Simulation summary

When the gas-phase dissociation AlBr3(OMe2)⁺ → AlBr2(OMe2) + Br⁺ is calculated with ωB97M-V//ωB97X-D3(BJ) (remark: not checked against measurements), the fragmentation energy at 0 K is 6.96 eV.

When loss of F⁺ from gas-phase SiF2(OH)⁺ leaving neutral SiF(OH) is calculated with ωB97M-V//ωB97X-D3(BJ) (remark: not checked against measurements), the fragmentation energy at 0 K is 13.62 eV.

When the gas-phase dissociation C2F5CH=CH2⁻ (much stretched) → CF3CF2CHCH + H⁻ (parent molecule: 3,3,4,4,4-pentafluoro-1-butene) is calculated with ωB97M-V//ωB97X-D3(BJ) (remark: not checked against measurements; the ion is at best metastable; a dipole-bound anion wouldn't show in this basis), the fragmentation energy at 0 K is 3.86 eV.

When the SiHI⁺ + I dissociation pathway of isolated SiHI2⁺ is calculated with ωB97M-V//ωB97X-D3(BJ) (remark: not checked against measurements), the fragmentation energy at 0 K is 3.19 eV.

When the gas-phase dissociation HfEt(NMe2)2⁻ → HfEt(NMe2) + NMe2⁻ is calculated with ωB97M-V//ωB97X-D3(BJ) (remark: not checked against measurements; the spin-orbit correction may lower a closed shell slightly too much; more diffuse functions might bind the anion more), the fragmentation energy at 0 K is 3.48 eV.

We ran ωB97M-V//ωB97X-D3(BJ) on the gas-phase dissociation ZrCp(NMe2)3⁺ → ZrCp(NMe2)2 + NMe2⁺ (remark: not checked against measurements; a ground state's spin is unsure; the ion is taken intact, though it has a lower isomer) and found that its fragmentation energy at 0 K is 5.69 eV.

When the gas-phase dissociation ZnCl(dmae)⁻ → ZnCl + dmae⁻ (dmae: 2-dimethylaminoethoxo) is calculated with ωB97M-V//ωB97X-D3(BJ) (remark: not checked against measurements), the fragmentation energy at 0 K is 2.68 eV.

When the gas-phase dissociation B(OEt)2⁺ → B(OEt) + OEt⁺ (rearranged) is calculated with ωB97M-V//ωB97X-D3(BJ) (remark: not checked against measurements), the fragmentation energy at 0 K is 4.12 eV.

When the gas-phase dissociation GaMe2(NC4H8)⁻ → GaMe(NC4H8) + CH3⁻ (ligand: pyrrolidino) is calculated with ωB97M-V//ωB97X-D3(BJ) (remark: not checked against measurements; the ion is at best metastable), the fragmentation energy at 0 K is 3.06 eV.

When the gas-phase dissociation WF5(OSiMe3)⁺ → WF4(OSiMe3)⁺ + F is calculated with ωB97M-V//ωB97X-D3(BJ) (remark: not checked against measurements), the fragmentation energy at 0 K is 2.36 eV.

We ran ωB97M-V//ωB97X-D3(BJ) on the gas-phase dissociation P(NCO)3⁺ → P(NCO)2 + NCO⁺ (remark: not checked against measurements) and found that its fragmentation energy at 0 K is 6.24 eV.

We ran ωB97M-V//ωB97X-D3(BJ) on the gas-phase dissociation InCp⁻ (rearranged) → In⁻ + Cp (remark: not checked against measurements; an atom's spin-orbit lowering may be too small; more diffuse functions might bind the anion more; the ion is at best metastable) and found that its fragmentation energy at 0 K is 2.67 eV.

When the SiFI2⁺ + I dissociation pathway of isolated SiFI3⁺ is calculated with ωB97M-V//ωB97X-D3(BJ) (remark: not checked against measurements), the fragmentation energy at 0 K is 1.05 eV.

When the gas-phase fragmentation [CH2FCH2]⁺ (rearranged structure) → H⁺ + CH2FCH (parent molecule: 2-fluoroethyl radical) is calculated with ωB97M-V//ωB97X-D3(BJ) (remark: not checked against measurements; a ground state's spin is unsure), the fragmentation energy at 0 K is 10.50 eV.

When the gas-phase dissociation YCl3(PH3)⁻ → YCl3⁻ + PH3 is calculated with ωB97M-V//ωB97X-D3(BJ) (remark: not checked against measurements), the fragmentation energy at 0 K is 0.24 eV.

We ran ωB97M-V//ωB97X-D3(BJ) on formation of the SiCl3⁻ fragment ion from gas-phase Co(SiCl3)(CO)3⁻ by neutral loss of Co(CO)3 (remark: not checked against measurements; the double hybrid and the other functionals disagree) and found that its fragmentation energy at 0 K is 2.03 eV.